When a neutral Y vacancy defect (Vac_Y) (next to 4 S and 2 Te) in Y3Te2S2 (P-1, triclinic) (35-atom cell) is calculated with DFT-HSE06, the electronic density of states near the Fermi level (within about 0.4 eV) is 0.153 states/eV per atom.
When a Cd dopant on an Ag site (Cd_Ag) (next to 8 Ag and 4 Ga) in Ag-Ga-Al compound Ag6GaAl (P4/mmm, tetragonal) (1 in 24) is calculated with DFT-r2SCAN, the electronic density of states near the Fermi level (within about 0.4 eV) is 0.290 states/eV per atom.